Computed values

a-SiO₂ surface, OH coverage 4.1 nm⁻², reaction O-H* + SiHCl3 → O-SiHCl2* + HCl (first ligand exchange), 1.45 nm² cell by transition-state theory on rev-vdW-DF2//r2SCAN+rVV10 (remark: r2SCAN+rVV10 missed its lab check on barriers; one patch of a glass that a learned potential made) -> log10(rate/s⁻¹) per free site from the gas at 1 Torr, 100 °C -5.4, log10(rate/s⁻¹) per free site from the gas at 1 Torr, 200 °C -4.2, log10(rate/s⁻¹) per free site from the gas at 1 Torr, 300 °C -3.4, log10(rate/s⁻¹) per free site from the gas at 1 Torr, 400 °C -2.8, log10 k (s⁻¹) for barrier crossing from the adsorbed state, 100 °C -1.2, log10 k (s⁻¹) for barrier crossing from the adsorbed state, 200 °C 1.5
otherwise H-terminated Si(001)-(2×1), reaction SiH2Cl2(g) → SiHCl2* + H* (dissociative adsorption; SiHCl2 goes to the Ge atom and H to the Si atom) at the two atoms of one dimer (bare Si and bare Ge), 2.36 nm² cell by transition-state theory on ωB97M-V//r2SCAN+rVV10 (remark: r2SCAN+rVV10 missed its lab check on barriers) -> log10(rate/s⁻¹) per free site from the gas at 1 Torr, 400 °C 1.8, log10(rate/s⁻¹) per free site from the gas at 1 Torr, 600 °C 1.7, log10(rate/s⁻¹) per free site from the gas at 1 Torr, 800 °C 1.7, log10(rate/s⁻¹) per free site from the gas at 1 Torr, 1000 °C 1.7, log10 k (s⁻¹) for barrier crossing from the adsorbed state, 400 °C 10.0, log10 k (s⁻¹) for barrier crossing from the adsorbed state, 600 °C 10.5
H-passivated Si(001)-(2×1) with −3.0% biaxial in-plane strain, reaction SiCl2(g) + H* → SiHCl2* (insertion in a surface bond) at a surface Si atom, 2.22 nm² cell by transition-state theory on rev-vdW-DF2//r2SCAN+rVV10 (remark: not checked against measurements) -> log10(rate/s⁻¹) per free site from the gas at 1 Torr, 400 °C 0.0, log10(rate/s⁻¹) per free site from the gas at 1 Torr, 600 °C 0.4, log10(rate/s⁻¹) per free site from the gas at 1 Torr, 800 °C 0.7, log10(rate/s⁻¹) per free site from the gas at 1 Torr, 1000 °C 0.9, log10 k (s⁻¹) for barrier crossing from the adsorbed state, 400 °C 8.2, log10 k (s⁻¹) for barrier crossing from the adsorbed state, 600 °C 9.2
(2×1)-reconstructed Ge(100) surface with each dimer atom capped by a single H, etch step (*Ge)2(*GeH)GeF + HCl(g) → (*Ge)(*GeH)GeClF + *GeH (HCl breaking the Ge-Ge back bond), 1.28 nm² cell by transition-state theory on RPBE//r2SCAN+rVV10 (remark: r2SCAN+rVV10 missed its lab check on barriers) -> log10(r/s⁻¹) for barrier crossing per vacant site from the gas at 1 Torr and 25 °C -25.7, log10(r/s⁻¹) for barrier crossing per vacant site from the gas at 1 Torr and 250 °C -13.3, log10(r/s⁻¹) for barrier crossing per vacant site from the gas at 1 Torr and 600 °C -6.6